First-principles data

| formula | symmetry | case | functional | remark | result |
|---|---|---|---|---|---|
| β-Si₃N₄ | P6₃/m, #176 | Rh(Si) center, μ_tot(q = -3) = 0 μB, μ_tot(q = -4) = 1 μB | HSE06 | one charge is never the lowest (negative U); the spin is unsure; an unsure charge correction; such barriers missed their lab check, and real ones can be far lower | classical electron capture barrier at charge -3 from the configuration coordinate diagram 0.01 eV; nonradiative electron capture barrier in the Marcus approximation, charge state -3 before capture 0.00 eV |
| monoclinic HfO₂ | - | Zr(Hf)–Hᵢ complex, total magnetic moment 1 μB for q = 0 and 0 μB for q = -1, metastable configuration at q = 0 | DD-r²SCAN | one charge is never the lowest (negative U); the host also self-traps holes; such barriers missed their lab check, and real ones can be far lower | hole capture barrier E_b (classical, CCD, initial charge state q = -1) 0.54 eV; non-radiative hole-capture barrier by Marcus theory, starting from charge state -1 0.18 eV |
| GaP | - | W(Ga) center, μ_tot(q = 0) = 1 μB, μ_tot(q = -1) = 0 μB | HISS | such barriers missed their lab check, and real ones can be far lower | classical electron capture barrier at charge 0 from the configuration coordinate diagram 1.06 eV; nonradiative electron capture barrier in the Marcus approximation, charge state 0 before capture 1.06 eV |
| corundum (Al₂O₃) | - | Vac(Al) center, μ_tot(q = 0) = 3 μB, μ_tot(q = -1) = 2 μB | HSE06 | the spin is unsure; the carrier changes its orbital on the way; from an extrapolated curve; such barriers missed their lab check, and real ones can be far lower | hole capture barrier E_b (classical, CCD, initial charge state q = -1) 0.03 eV |
| HfZrO₄ | Pc, #7 | Mn(Hf) center, μ_tot(q = +1) = 2 μB, μ_tot(q = 0) = 3 μB | HISS | the spin is unsure; may be a broken-symmetry spin state; the host also self-traps holes; from an extrapolated curve; such barriers missed their lab check, and real ones can be far lower | hole capture barrier E_b (classical, CCD, initial charge state q = 0) 0.00 eV |
| zinc-blende SiGe | F-43m | interstitial B, an ordered alloy, net spin 1 μB at charge 0 and 0 μB at charge -1, in a metastable form at charge 0 | r²SCAN | one charge is never the lowest (negative U); from an extrapolated curve; such barriers missed their lab check, and real ones can be far lower | classical electron capture barrier at charge 0 from the configuration coordinate diagram 0.04 eV; nonradiative electron capture barrier in the Marcus approximation, charge state 0 before capture 0.05 eV; hole capture barrier E_b (classical, CCD, initial charge state q = -1) 0.00 eV; non-radiative hole-capture barrier by Marcus theory, starting from charge state -1 0.00 eV |
| beta-Ga₂O₃ | C2/m, #12 | Vac(O)–Hᵢ complex, on O bonded to 3 Ga at 1.91 Å on average, magnetization 1 μB per cell at charge +2 and 0 μB per cell at charge +1, not the lowest-energy form at charge +2 | DD-r²SCAN | one charge is never the lowest (negative U); the pair isn't bound at some charges; the host also self-traps holes; from an extrapolated curve; such barriers missed their lab check, and real ones can be far lower | hole capture barrier E_b (classical, CCD, initial charge state q = +1) 0.06 eV; non-radiative hole-capture barrier by Marcus theory, starting from charge state +1 0.08 eV |
| Si | - | Mg(Si) center, μ_tot(q = +1) = 3 μB, μ_tot(q = 0) = 2 μB | HSE06 | the spin is unsure; from an extrapolated curve; such barriers missed their lab check, and real ones can be far lower | classical electron capture barrier at charge +1 from the configuration coordinate diagram 1.04 eV; hole capture barrier E_b (classical, CCD, initial charge state q = 0) 0.01 eV |
| Ge | - | Co(Ge) center, μ_tot(q = -1) = 2 μB, μ_tot(q = -2) = 3 μB | HSE06 | this level is far from its measurements; from an extrapolated curve; such barriers missed their lab check, and real ones can be far lower | hole capture barrier E_b (classical, CCD, initial charge state q = -2) 0.75 eV |
| α-quartz SiO₂ | P3₂21, #154 | Feᵢ center, total magnetic moment 3 μB for q = -1 and 2 μB for q = -2, metastable configuration at q = -2 | DD-r²SCAN | one vibration describes it poorly; the carrier changes its orbital on the way; a real capture probably passes through an excited state; such barriers missed their lab check, and real ones can be far lower | classical electron capture barrier at charge -1 from the configuration coordinate diagram 1.04 eV |
| 4H-SiC | P6₃mc, #186 | Cd(Si) center, at the h site of Si, total magnetic moment 2 μ_B for q = 0 and 1 μ_B for q = -1 | r²SCAN | from an extrapolated curve; such barriers missed their lab check, and real ones can be far lower | hole capture barrier E_b (classical, CCD, initial charge state q = -1) 0.24 eV |
| zircon-type HfSiO₄ | - | Hᵢ center, μ_tot(q = +1) = 0 μB, μ_tot(q = 0) = 1 μB | DD-r²SCAN | one charge is never the lowest (negative U); the carrier changes its orbital on the way; one vibration describes it poorly; from an extrapolated curve; such barriers missed their lab check, and real ones can be far lower | classical electron capture barrier at charge +1 from the configuration coordinate diagram 0.49 eV |
| InGaZnO₄ | P2/m, #10 | W(In) center, with an ordered cation distribution, In sublattice site surrounded by 6 O at 2.19 Å on average, net spin moment 0 μB when the charge is +3 and 1 μB when it is +2 | HSE06 | such barriers missed their lab check, and real ones can be far lower | classical electron capture barrier at charge +3 from the configuration coordinate diagram 0.02 eV; nonradiative electron capture barrier in the Marcus approximation, charge state +3 before capture 0.01 eV; hole capture barrier E_b (classical, CCD, initial charge state q = +2) 0.50 eV; non-radiative hole-capture barrier by Marcus theory, starting from charge state +2 0.19 eV |
| GaN | - | Vac(Ga)–Hᵢ complex, μ_tot(q = +1) = 1 μB, μ_tot(q = 0) = 2 μB | HSE06 | the spin is unsure; may be a broken-symmetry spin state; from an extrapolated curve; such barriers missed their lab check, and real ones can be far lower | hole capture barrier E_b (classical, CCD, initial charge state q = 0) 0.00 eV |
| C | Fd-3m, #227 | Ni(C) center, μ_tot(q = +2) = 0 μB, μ_tot(q = +1) = 1 μB | HISS | such barriers missed their lab check, and real ones can be far lower | hole capture barrier E_b (classical, CCD, initial charge state q = +1) 0.00 eV; non-radiative hole-capture barrier by Marcus theory, starting from charge state +1 0.00 eV |
| monoclinic ZrO2 | P21/c | Ru on Zr's site, net spin 2 μB at charge +2 and 3 μB at charge +1 | DD-r²SCAN | the spin is unsure; a lower electronic state was found; the host also self-traps holes; from an extrapolated curve; such barriers missed their lab check, and real ones can be far lower | hole capture barrier E_b (classical, CCD, initial charge state q = +1) 0.06 eV; non-radiative hole-capture barrier by Marcus theory, starting from charge state +1 0.08 eV |
| hexagonal La2O3 | P-3m1 | Zn on La's site, net spin 1 μB at charge -2 and 0 μB at charge -3 | HSE06 | one charge is never the lowest (negative U); the host also self-traps holes; such barriers missed their lab check, and real ones can be far lower | hole capture barrier E_b (classical, CCD, initial charge state q = -3) 2.27 eV; non-radiative hole-capture barrier by Marcus theory, starting from charge state -3 1.33 eV |